Calculated properties

Q: What does r2SCAN give for a Ga atom (bonded to 5 O; 2.66 Å from the defect) at interstitial H (charge +1; as a hydroxyl; nearest metals Zn at 2.4 Å, In at 2.4 Å, Zn at 2.6 Å, Ga at 2.7 Å and Zn at 2.9 Å) in amorphous InGaZnO_x (In/Ga/Zn molar ratio 2/2/1) (remark: such values missed their lab check; a learned potential made the glass)?
A: The NQCC C_Q for Ga-71 is 17.5 MHz and the EFG asymmetry parameter η is 0.89.

Q: What does ωB97X-D3(BJ) give for gaseous Ge(SiH3)2 (name: bis(silyl)germanium)?
A: The distance between the central Ge atom and a coordinating Si atom is 2.412 Å and the angle between two Ge–Si bonds is 86 deg.

Task: estimate the transition-state theory on RPBE//r²SCAN+rVV10 result for the reaction O-Si(nPr)Cl2* + H → O-SiCl2* + C3H8 (ligand's removal by a hydrogen atom; following O-H* + Si(nPr)Cl3 → O-Si(nPr)Cl2* + HCl; the grafted Si is bonded to one O of the surface) on α-cristobalite SiO2(101) with 4.9 single silanols per nm² (1.63 nm² cell) (remark: not checked against measurements).
Answer: log10 of the reaction rate per free site in s⁻¹ from the gas at 1 Torr and 100 °C -9.0, log10 of the reaction rate per free site in s⁻¹ from the gas at 1 Torr and 200 °C -5.9, log10 of the reaction rate per free site in s⁻¹ from the gas at 1 Torr and 300 °C -3.9 and log10 of the reaction rate per free site in s⁻¹ from the gas at 1 Torr and 400 °C -2.5

Task: estimate the scalar-relativistic MP2 result for an isolated Au⁰–Tl⁰ atom pair (lowest electronic state found, relative to the separated-atom limit) (remark: not checked against measurements; lacks spin-orbit coupling, which matters here).
Answer: E_int at R = 1.2 Å 164.4 eV, E_int at R = 1.3 Å 107.4 eV, E_int at R = 1.4 Å 70.38 eV, E_int at R = 1.5 Å 45.26 eV, E_int at R = 1.6 Å 28.12 eV and E_int at R = 1.8 Å 9.403 eV

Task: estimate the transition-state theory on optB88-vdW//r²SCAN+rVV10 (no better than guessing on published processes) result for the initial uptake of bis(acetylacetonato)dioxomolybdenum after the inhibitor bis(dimethylamino)dimethylsilane (100 Pa; a layer with a one-molecule gap in each cell wherever it stays) on bare Mo(110) vs. amorphous Si3N4, NH2 and NH densities 4.3 and 4.3 nm⁻² (gas-phase precursor at a pressure of 10 Pa) (remark: r2SCAN+rVV10 missed its lab check on sticking probabilities; first steps on ideal surfaces, not a film's selectivity; one patch of a glass that a learned potential made; the slab has a lower form; this approach missed its lab check on selectivity; uptake on Mo(110) may be too high; uptake on Si3N4 may be too low).
Answer: log10 of the Mo(110)/Si3N4 uptake rate ratio at 150 °C 0.1, log10 of the Mo(110)/Si3N4 uptake rate ratio at 250 °C 0.8 and log10 of the Mo(110)/Si3N4 uptake rate ratio at 350 °C 1.7

Q: What does ωB97X-D3(BJ) give for gaseous Se(OMe) (name: methoxoselenium)?
A: The Hirshfeld charge q(Se) is 0.06 e, the net Hirshfeld charge on the methoxide ligand is -0.06 e, the Se Hirshfeld spin population is 0.81 and the Hirshfeld ρ_spin(OCH₃) is 0.19.

Q: What does r²SCAN+rVV10 give for a shorted MIM capacitor with a wurtzite Al0.67Sc0.33N(0001) dielectric and Mo(110) electrodes (8 cation planes thick, ordered alloy with zigzag chains of the rarer cation, bcc Mo strained to fit the film, abrupt single-domain model, with 2/3 N added for each outermost cation at its top interface, polarized toward the top interface, planes counted from the interface that the polarization points away from) (remark: not checked against measurements)?
A: The out-of-plane polar cation–anion displacement δz in cation plane 7 is 0.51 Å and the out-of-plane polar cation–anion displacement δz in cation plane 8 is 0.56 Å.

Task: estimate the r2SCAN result for wurtzite AlN with Zn on 8.33% of the cation sites and Si on 8.33% of the cation sites (stress-free, one quasi-random Al40Zn4Si4N48 cell) (remark: not checked against measurements).
Answer: a-axis lattice parameter 3.105 Å and lattice parameter c 4.995 Å